Computed values

Formula; Symmetry; System; Method; Remark; Result
free-standing (-111) slab of monoclinic (P21/c) HfO2 with 5 cation layers; -; with 2 H2O taken up on each face per 44 Å² cell; r2SCAN+rVV10; not checked against measurements; "mean bond length of OH bound to 2 cations (at the surface) 2.19 Å; mean Bader charge of OH bound to 2 cations (at the surface) -0.69 e; mean bond length of H2O bound to 1 cation (at the surface) 2.27 Å; mean Bader charge of H2O bound to 1 cation (at the surface) 0.02 e"
Si substituting for Co at the coincidence interface of Si-terminated CoSi2(111) with Ru(0001); -; one antisite atom per 0.86 nm², matched at 7:13 surface cells, rotated by 5.2°, Ru strained by 2% and 2%; DFT (r2SCAN); "this method missed its lab check; an idealized interface, with no sites tried inside the Ru; the conductor would break within itself first"; "Rice-Wang change in the work of separation per antisite atom (negative if embrittling) (antisite atom on the Ru fracture surface) -0.11 eV; change in the work of separation per area (antisite atom on the Ru fracture surface) -0.02 J/m²"
atomic Cl adsorbed on Si-terminated C49-TiSi2(021) (axes a < c < b); -; -; detailed balance with unit sticking on r2SCAN+rVV10//rev-vdW-DF2; the same calculation in rev-vdW-DF2 missed its lab check on binding energies; "log10 of the desorption rate constant in s⁻¹ (200 °C) -26.2; log10 of the desorption rate constant in s⁻¹ (300 °C) -19.1; log10 of the desorption rate constant in s⁻¹ (400 °C) -14.1"
aqueous cleavage of the Si-O bond of SiF3-OAs(OH)2 (a cluster model of arsenic-doped oxide) by water (helped by H3PO4); -; 3 further explicit waters, etchant at 1 mol/L, associative path; LC-ωPBE-D3(BJ)/SMD//B3LYP-D4; "this method missed its lab check; in ωB97M-V/SMD it lies below a neighboring minimum, so is no barrier from that side"; Gibbs energy of the fourth transition state relative to the separated reactants (Si-O breaks, 25 °C) 29.1 kJ/mol
homogeneous gas reaction in which HfF4 and Al(CH3)3 swap ligands to yield Hf(CH3)F3 and Al(CH3)2F; -; -; PBE0-D3(BJ)//ωB97X-D3(BJ); not checked against measurements; reaction enthalpy at 298 K 12.4 kJ/mol
Sr-Hg compound SrHg; #221; r2SCAN structure; r2SCAN + Boltzmann transport with a constant mean free path; not checked against measurements; "transverse orbital magnetoresistance Δρ/ρ (averaged over three axes, with field times mean free path at 100 T nm) 1.3 %; transverse orbital magnetoresistance Δρ/ρ (averaged over three axes, with field times mean free path at 1000 T nm) 31 %; longitudinal orbital magnetoresistance Δρ/ρ (averaged over three axes, with field times mean free path at 100 T nm) 0.40 %; longitudinal orbital magnetoresistance Δρ/ρ (averaged over three axes, with field times mean free path at 1000 T nm) 8.3 %"
gas-phase dissociative electron attachment e⁻ + WF5(NHtBu) → WF4(NHtBu) + F⁻; -; -; r2SCAN-D4//ωB97X-D3(BJ); not checked against measurements; thermochemical threshold energy at 0 K 1.43 eV
clean Si(001)-2×1; -; "band of the symmetric Si-Cl stretch of Cl bonded to Si (mixed with the skeletal bend at SiH bonded to C and two Cl; one mode per cell) at the reacting site after the step SiH2Cl2(g) → SiHCl2* + H* (at the two atoms of one dimer (bare Si and bare C)), 2.4 nm² cell"; r2SCAN+rVV10; the product may have lower forms; "mean length of the stretching bonds 2.052 Å; Cartesian force constant between the bond's two atoms (along the bond) 13.9 eV/Å²; share of the named motion in the band 70 %"
amorphous Al2O3 with 7.2 OH/nm²; -; reaction O-H* + AlMe2(OiPr) → O-AlMe(OiPr)* + CH4 (AlMe2(OiPr) = isopropoxodimethylaluminium), 1.11 nm² cell, gas at 10 Pa; transition-state theory on r2SCAN+rVV10; "this method missed its lab check on sticking probabilities; includes a surface proton's move; one patch of a glass that a learned potential made; the slab has a lower form; with estimated vibrations"; "log10 of the prefactor of the reaction from the adsorbed state in s⁻¹ (250 °C) 13.7; log10 of the rate constant of the reaction from the adsorbed state in s⁻¹ (250 °C) 6.3"
Al/Rh-terminated RhAl(110) with adsorbed CH2; -; -; r2SCAN+rVV10//rev-vdW-DF2; the same calculation in rev-vdW-DF2 missed its lab check; formation energy (against CH4(g) and H2(g)) 1.34 eV
hydroxylated h-La2O3(0001) (10.0 OH nm⁻²); -; band of the O-H stretch of hydrogen-bonded OH bonded to three La (one mode per cell), 1.2 nm² cell; DFT-PBEsol; "not checked against measurements; one of several forms of this termination"; infrared intensity (per cell, field normal to the surface) 14 km/mol
rutile TiO2 with 1 Al for Ti and 1 Ta for Ti in 8 formula units; -; lowest arrangement found, (101) film clamped to the lattice of SnO2, space group P1, the ideal rutile cell's axes, single domain at 0 K and fixed strain; DFT (LDA); "the same calculation in r2SCAN+rVV10 missed its lab check; for one orientation of the dopants; undoped rutile TiO2 comes out much too soft"; "lowest principal static permittivity 70.2; middle principal static permittivity 127; highest principal static permittivity 142"